When In on Si's site next to Sn on Si's site in diamond cubic Si in Fd-3m (charge 0, spin 1/2, about C3v symmetry, nucleus: In with 3 Si at 2.51 Å and 1 Sn at 2.80 Å, part of the defect, 2.8 Å from the atom with the most spin) is calculated with DD-PBE0 on HSE06 geometries, the net spin on the atom (in its Voronoi cell) is 0.128 electrons. When silicon-site phosphorus neighboring a silicon vacancy in 4H-SiC (4H polytype, charge -1, spin 1, on the hexagonal site of Si and the quasi-cubic site of Si, about Cs symmetry, nucleus: Si with 4 C at 1.83 to 1.90 Å, 1.83 Å from the atom with the most spin, mean of 2 alike) is calculated with r2SCAN on HSE06 geometries, the net spin on the atom (in its Voronoi cell) is 0.003 electrons. We ran HSE on the oxygen self-interstitial in monoclinic HfO2 (charge -1, spin 1/2, about C1 symmetry, nucleus: Hf with 8 O at 2.05 to 2.32 Å, 2.18 Å from the atom with the most spin) (remark: this charge is never the stable one) and found that its net spin on the atom (in its Voronoi cell) is -0.013 electrons, its net s spin on the atom (in its PAW sphere) is -0.001 electrons, its net p spin on the atom (in its PAW sphere) is -0.001 electrons and its net d spin on the atom (in its PAW sphere) is -0.012 electrons.